Computed values

ZnInGaO$_{4}$ (R3m), Ca atom occupying a Ga lattice site | HSE06 (remark: not checked against measurements) | zero-phonon energy for electron capture at a centre of charge 0: 2.46 eV | d$_{FC}$ (electron capture, initial charge state 0): 0.97 eV | mean phonon energy of the q → q − 1 electron-capture transition with q = 0: 47 meV | lower limit on the Huang–Rhys factor for electron capture by a center of charge 0: 20.7 | configuration-coordinate crossing-point barrier for electron capture by the 0 charge state: 0.58 eV | peak emission energy E$_{em}$ for electron capture at charge 0 (if radiative): 1.49 eV